Crystal	Case	Method	Remark	Result
homogeneous gas-phase protolytic reaction between WOCl₃F and HCl producing WOCl₄ and HF	-	PBE0-D3(BJ)//ωB97X-D3(BJ)	the same calculation in ωB97M-V missed its lab check on activation energies	activation enthalpy at 298 K (from separated reactants, singlet path) 37.9 kJ/mol
gas-phase reaction Nb(N(CH₃)₂)5 + H → Nb(CH₃NCH₂)(N(CH₃)₂)4 + H₂	-	r²SCAN-D4//ωB97X-D3(BJ)	the same calculation in ωB97M-V missed its lab check on activation energies	activation enthalpy at 298 K (from separated reactants, doublet path) -22.7 kJ/mol
homogeneous gas-phase protolytic reaction between W(CH₃)₅Cl and HCl producing W(CH₃)₄Cl₂ and CH₄	-	PBE0-D3(BJ)//ωB97X-D3(BJ)	the same calculation in ωB97M-V missed its lab check on activation energies	activation enthalpy at 298 K (from separated reactants, singlet path) 32.2 kJ/mol
the gas-phase abstraction SiH(CH3)3 + CF3 → Si(CH3)3 + CHF3	-	PBE0-D3(BJ)//ωB97X-D3(BJ)	the same calculation in ωB97M-V missed its lab check on activation energies	activation enthalpy at 298 K (from separated reactants, doublet path) 2.9 kJ/mol
gas-phase reaction MoCp2 + Si(NH2)(OSiH3)3 → MoH(NHSi(OSiH3)3)Cp2	second reactant: a molecular model of an amino group on oxide; surface modeled: silicon oxynitride	PBE0-D3(BJ)//ωB97X-D3(BJ)	not checked against measurements	activation enthalpy at 298 K (from separated reactants, singlet path) 28.2 kJ/mol
gas-phase reaction between VOCl₃ and SiH₂Cl₂ yielding the addition product V(SiH₂ClO)Cl₄	-	PW6B95-D3(BJ)//ωB97X-D3(BJ)	not checked against measurements	activation enthalpy at 298 K (from separated reactants, singlet path) 103.7 kJ/mol
homogeneous gas-phase protolytic reaction between SnHCl₃ and H₂ producing SnH₂Cl₂ and HCl	-	ωB97M-V//ωB97X-D3(BJ)	this method missed its lab check on activation energies	activation enthalpy at 298 K (from separated reactants, singlet path) 187.8 kJ/mol
gas-phase ligand-exchange reaction GaF₃ + SiCl₄ → GaClF₂ + SiCl₃F	-	PBE0-D3(BJ)//ωB97X-D3(BJ)	not checked against measurements	activation enthalpy at 298 K (from separated reactants, singlet path) -10.1 kJ/mol
the gas-phase insertion Pt(MeCp)(CH3)3 + GeH2 → Pt(GeH2CH3)(MeCp)(CH3)2	-	ωB97M-V//ωB97X-D3(BJ)	this method missed its lab check on activation energies; part of the path wasn't followed, so the barrier may be higher	activation enthalpy at 298 K (from separated reactants, singlet path) -3.7 kJ/mol
abstraction reaction CrO₂Cl₂ + SiH₃ → CrO₂Cl + SiH₃Cl in the gas phase	-	CCSD(T)//ωB97X-D3(BJ)	the same calculation in ωB97M-V missed its lab check on activation energies; its basis overbinds saddles with such heavy atoms, so the barrier is probably too low	activation enthalpy at 298 K (from separated reactants, doublet path) 9.6 kJ/mol
homogeneous gas-phase protolytic reaction between WO(NH₂)₃Cl and NH₃ producing WO(NH₂)₄ and HCl	-	PW6B95-D3(BJ)//ωB97X-D3(BJ)	the same calculation in ωB97M-V missed its lab check on activation energies; the saddle lies below the separated products	activation enthalpy at 298 K (from separated reactants, singlet path) 66.1 kJ/mol
gas-phase protolysis SiH(N(CH3)2)3 + CH3SH → Si(N(CH3)2)3(SCH3) + H2	-	r²SCAN-D4//ωB97X-D3(BJ)	the same calculation in ωB97M-V missed its lab check on activation energies	activation enthalpy at 298 K (from separated reactants, singlet path) 149.4 kJ/mol
gas-phase ligand-exchange reaction SiF₄ + AlI₃ → SiF₃I + AlFI₂	-	ωB97M-V//ωB97X-D3(BJ)	not checked against measurements; the saddle lies below the separated products	activation enthalpy at 298 K (from separated reactants, singlet path) 37.6 kJ/mol
homogeneous gas-phase protolytic reaction between Zr(OH)₂Cl₂ and H₂O producing Zr(OH)₃Cl and HCl	-	PW6B95-D3(BJ)//ωB97X-D3(BJ)	the same calculation in ωB97M-V missed its lab check on activation energies; the saddle lies below the separated products	activation enthalpy at 298 K (from separated reactants, singlet path) 23.1 kJ/mol
homogeneous gas-phase ligand metathesis IrCl₃ + SiH₃N(CH₃)₂ → Ir(N(CH₃)₂)Cl₂ + SiH₃Cl	-	PBE0-D3(BJ)//ωB97X-D3(BJ)	not checked against measurements; strong spin-orbit coupling is left out	activation enthalpy at 298 K (from separated reactants, triplet path) -76.6 kJ/mol
the gas-phase ligand exchange ReF6 + SiCl4 → ReClF5 + SiCl3F	-	PW6B95-D3(BJ)//ωB97X-D3(BJ)	not checked against measurements; strong spin-orbit coupling is left out	activation enthalpy at 298 K (from separated reactants, doublet path) 112.0 kJ/mol
gas-phase silylation Co(acac)2 + Si2H6 → Co(SiH3)(acac) + SiH3OC(CH3)(CHC(CH3)(O))	acac: acetylacetonate	PW6B95-D3(BJ)//ωB97X-D3(BJ)	not checked against measurements; the saddle lies below the separated products	activation enthalpy at 298 K (from separated reactants, quartet path) 105.2 kJ/mol
gas-phase oxidative addition Pt(CH3)2(cod) + HBr → PtH(CH3)2(cod)Br	cod: 1,5-cyclooctadiene	PBE0-D3(BJ)//ωB97X-D3(BJ)	the same calculation in ωB97M-V missed its lab check on activation energies	activation enthalpy at 298 K (from separated reactants, singlet path) 59.3 kJ/mol
homogeneous gas-phase protolytic reaction between Ta(CH₃)₃Cl₂ and HI producing Ta(CH₃)₂Cl₂I and CH₄	-	CCSD(T)//ωB97X-D3(BJ)	the same calculation in ωB97M-V missed its lab check on activation energies; its basis overbinds saddles with such heavy atoms, so the barrier is probably too low	activation enthalpy at 298 K (from separated reactants, singlet path) 23.1 kJ/mol
gas-phase protolysis Pt(MeCp)(CH3)I2 + HI → Pt(MeCp)I3 + CH4	-	PW6B95-D3(BJ)//ωB97X-D3(BJ)	the same calculation in ωB97M-V missed its lab check on activation energies	activation enthalpy at 298 K (from separated reactants, singlet path) 125.1 kJ/mol
homogeneous gas-phase protolytic reaction between SiHCl(OH)₂ and H₂O producing SiH(OH)₃ and HCl	-	ωB97M-V//ωB97X-D3(BJ)	this method missed its lab check on activation energies	activation enthalpy at 298 K (from separated reactants, singlet path) 54.0 kJ/mol
homogeneous gas-phase protolytic reaction between Sn(CH₃)₃Cl and HCl producing Sn(CH₃)₂Cl₂ and CH₄	-	PBE0-D3(BJ)//ωB97X-D3(BJ)	the same calculation in ωB97M-V missed its lab check on activation energies	activation enthalpy at 298 K (from separated reactants, singlet path) 66.6 kJ/mol
the gas-phase silylation Al(CH3)2Cl + Si2Cl6 → Al(SiCl3)(CH3)Cl + SiCl3CH3	-	PW6B95-D3(BJ)//ωB97X-D3(BJ)	not checked against measurements	activation enthalpy at 298 K (from separated reactants, singlet path) 88.4 kJ/mol
the gas-phase oxygen transfer RhH(PF3)3 + N2O → RhH(O)(PF3)3 + N2	-	r²SCAN-D4//ωB97X-D3(BJ)	the same calculation in ωB97M-V missed its lab check on activation energies; a far lower saddle may exist	activation enthalpy at 298 K (from separated reactants, singlet path) 159.1 kJ/mol
formation of GeH₃SiH₂Cl from GeH₄ and SiHCl via gas-phase insertion	-	ωB97M-V//ωB97X-D3(BJ)	this method missed its lab check on activation energies; a lower saddle may exist	activation enthalpy at 298 K (from separated reactants, singlet path) 15.8 kJ/mol
homogeneous gas-phase protolytic reaction between GeCl₂(OCH₃)₂ and CH₃OH producing GeCl(OCH₃)₃ and HCl	-	PW6B95-D3(BJ)//ωB97X-D3(BJ)	the same calculation in ωB97M-V missed its lab check on activation energies	activation enthalpy at 298 K (from separated reactants, singlet path) 55.1 kJ/mol
gas-phase ligand-exchange reaction AlHCl₂ + SiH₄ → AlH₂Cl + SiH₃Cl	-	ωB97M-V//ωB97X-D3(BJ)	not checked against measurements	activation enthalpy at 298 K (from separated reactants, singlet path) 76.4 kJ/mol
the gas-phase abstraction Co(EtCp)2 + H → Co(cyclo[C(CH2CH2)CHCHCHCH])(EtCp) + H2	-	ωB97M-V//ωB97X-D3(BJ)	this method missed its lab check on activation energies	activation enthalpy at 298 K (from separated reactants, triplet path) 39.4 kJ/mol
homogeneous gas-phase protolytic reaction between Si(OCH₃)₄ and CH₃SH producing Si(OCH₃)₃(SCH₃) and CH₃OH	-	r²SCAN-D4//ωB97X-D3(BJ)	the same calculation in ωB97M-V missed its lab check on activation energies	activation enthalpy at 298 K (from separated reactants, singlet path) 114.4 kJ/mol
homogeneous gas-phase protolytic reaction between WBr₃I₂ and HI producing WBr₂I₃ and HBr	-	r²SCAN-D4//ωB97X-D3(BJ)	the same calculation in ωB97M-V missed its lab check on activation energies; the saddle lies below the separated products; strong spin-orbit coupling is left out	activation enthalpy at 298 K (from separated reactants, doublet path) 6.8 kJ/mol
gas-phase ligand-exchange reaction HfI₄ + SiCl₄ → HfClI₃ + SiCl₃I	-	PW6B95-D3(BJ)//ωB97X-D3(BJ)	not checked against measurements	activation enthalpy at 298 K (from separated reactants, singlet path) 90.4 kJ/mol
gas-phase ligand exchange Ir(hfac)(CO)2 + SiH3N(CH3)2 → Ir(N(CH3)2)(CO)2 + SiH3OC(CF3)(CHC(CF3)(O))	hfac: hexafluoroacetylacetonate	r²SCAN-D4//ωB97X-D3(BJ)	not checked against measurements; the saddle lies below the separated products; a far lower saddle may exist	activation enthalpy at 298 K (from separated reactants, singlet path) 41.9 kJ/mol